TASK predicts that interstitial O near the Si$_2$N$_2$O/Si(001) interface (interface 2, 1.8 Å deep in Si, 2 bonded Si neighbours when charged 0, 2 when charged -2) (remark: one site in one model; the same calculation in HSE06 missed its lab check) has an effective correlation energy U for defect charge q = -1 of -3.06 eV. HSE06 predicts that a Ti–C defect pair (Ti$_{\mathrm{Hf}}$–C$_{\mathrm{O}}$) in HfZrO$_4$ (HZO) (space group No. 7) (polar orthorhombic phase, Hf and Zr in alternate (001) planes, charge +1, spin 1/2, on the O site with 2 Hf and 1 Zr at a mean 2.11 Å, about C1 symmetry, nucleus: C with 1 O at 1.38 Å, 1 Ti at 2.02 Å, 1 Hf at 2.29 Å and 2 Zr at 2.59 to 2.94 Å, part of the defect and with the most spin) (remark: this charge is never the stable one) has an isotropic HFCC for ¹³C of 39.0 MHz, a b(¹³C) (where A∥ = a + 2b) of 54.0 MHz, a ∫(ρ↑ − ρ↓) dV over the atom's Voronoi cell of 0.612 electrons, a s-orbital spin population in the atom's PAW sphere of 0.016 electrons and a p-orbital spin population in the atom's PAW sphere of 0.300 electrons. BEEF-vdW on rescaled rev-vdW-DF2 geometries gives F at a subsurface interstitial site of Cu(100) (1.7 F atoms/nm², lowest-energy site 2.15–4.3 Å below the surface) (remark: the same calculation in rev-vdW-DF2 missed its lab check on pure metals) an energy change on inserting one F atom into the solid from gaseous HF with evolution of ½ H$_2$ gas (negative if energy is released) of 2.49 eV. HSE06 gives a Zn–Ga defect pair (Zn$_{\mathrm{In}}$–Ga$_{\mathrm{In}}$) in bixbyite indium oxide (space group No. 206) (charge 0, spin 1/2, on the In site with 6 O at a mean 2.18 Å and the In site with 6 O at a mean 2.19 Å, about C1 symmetry, nucleus: O with 1 Ga at 2.12 Å and 2 In at 2.21 to 2.31 Å, with the most spin) (remark: a lower, rearranged state exists) a ¹⁷O hyperfine coupling (A$_{xx}$ + A$_{yy}$ + A$_{zz}$)/3 of -48.7 MHz, an anisotropic ¹⁷O hyperfine coupling constant b (A∥ = a + 2b) of -125 MHz, an oxygen-17 quadrupole coupling constant (QCC) of -13.3 MHz, an asymmetry of the EFG tensor of 0.11, a ∫(ρ↑ − ρ↓) dV over the atom's Voronoi cell of 0.845 electrons and a s-orbital spin population in the atom's PAW sphere of 0.012 electrons. RPBE gives a Ge dangling bond (backed by three Ge) near the interface of GeO2 on Ge(001) (0.9 Å into the Ge from interface 1, total charge 0, reaction: among the atoms of Ge• + NH3, a step that breaks Ge-Ge and N-H and forms Ge-H and Ge-N) (remark: one path at one site in one model; a more direct path may be much lower; may include a change elsewhere in the stack; more than one step, with one saddle converged; not checked against measurements) a ΔE$_{TS}$ vs. DB⁰ + NH$_3$(g) of 2.73 eV. r2SCAN+rVV10 with HSE06 band edges + a hydrogenic model with r2SCAN's band mass predicts that Ba substituting for In (Ba$_{\mathrm{In}}$) in InSb (indium antimonide) (remark: an unsure finite-size correction; not converged with the cell's size; spin-orbit coupling matters here, and is left out; this method missed its lab check) has an E(+1/0) - E$_{VBM}$ of 0.36 eV and a donor ionization energy (+1/0) of 0.00 eV. HSE06 on r2SCAN geometries predicts that heavily doped AlSb (F-43m) with 3.12% substitution of Al by Be ([Be] = 5.4×10²⁰ cm⁻³) (regular array of uncharged dopant atoms, r2SCAN+rVV10-optimized cell of the undoped host, spin-orbit effects omitted) (remark: this method missed its lab check) has an optical hole mass with E$_F$ shifted rigidly in the undoped host bands to give the same hole count of 0.413 m_e and a bare plasma energy for the same number of holes in the rigid bands of the undoped host of 1.34 eV. PBEsol gives a vacancy–C defect pair (Va$_{\mathrm{N}}$–C$_{\mathrm{N}}$) in WC-type tantalum nitride (in the most stable geometry along its diffusion pathway) (remark: a rival form or path lies close; a doubtful electronic state; not checked against measurements) a trace of the relaxation volume tensor of 0.8 Å^3. rev-vdW-DF2 gives atomic I adsorbed on Si-terminated CoSi2(111) precovered with 3.4 (EtCp) per nm² (slab cell with a surface area of 1.49 nm²) (remark: the layer has a lower arrangement that the search missed) a net adsorbate charge (Bader partitioning of the electron density) of -0.31 e, a work function shift upon adsorption of 0.16 eV and a maximum harmonic vibrational wavenumber of the adsorbate of 102 cm-1. harmonic transition-state theory on optB88-vdW//rev-vdW-DF2 predicts that the Al(N(CH$_3$)$_2$)2(EtCp)* → Al(N(CH$_3$)$_2$)2* + (EtCp)* step on Al-terminated RuAl(100) (remark: the same calculation in rev-vdW-DF2 missed its lab check on barriers; an adsorbate's ring lies on the surface, and has nearly left its metal) has a 200 °C forward rate constant, log10(k/s⁻¹) of 8.2, a 300 °C forward rate constant, log10(k/s⁻¹) of 9.2 and a 400 °C forward rate constant, log10(k/s⁻¹) of 10.0. r2SCAN ΔSCF on r2SCAN+rVV10 geometries predicts that a Cl atom (bonded to Mo, and to La of the surface; accepting 2 H bonds from O) of intact adsorbed MoO2Cl2 on hydroxylated (0001) slab of hexagonal La$_2$O$_3$ (OH coverage: 10.0 nm⁻²) (surface coverage 0.83 nm⁻²) (remark: not checked against measurements; one of several forms of this termination; the surface is metastable, as it has a lower form; partly dissociated, with a bond stretched by over 18%; a bond of the surface opens; a little less sure, as it converged slowly) has a Cl 2p3/2 BE shift (reference: Cl attached to Mo in MoO$_2$Cl$_2$ vapor) of -4.67 eV and a screening contribution to the Cl 2p3/2 binding energy shift with respect to Cl bound to Mo in gaseous MoO$_2$Cl$_2$ of -1.13 eV. HSE06 on r2SCAN geometries predicts that an O atom (bonded to 3 In and 1 Zn; to 2 In and 2 Zn without the defect; 2.54 Å from the defect) at an O vacancy with one H 4.2 Å away (charge -1; as H on metal; the missing O was bonded to 2 In and 1 Zn; the metals nearest to the vacant site are In at 1.6 Å, In at 1.8 Å, Zn at 2.2 Å, Zn at 2.6 Å and In at 3.4 Å) in InGaZnO$_4$ (amorphous, low density, 5.24 g/cm³) (remark: such values missed their lab check; a learned potential made the glass; metals trap two of the electrons, and in HSE06 such forms are almost never as stable as charge +1) has a ¹⁷O quadrupolar coupling constant C_Q of 1.91 MHz.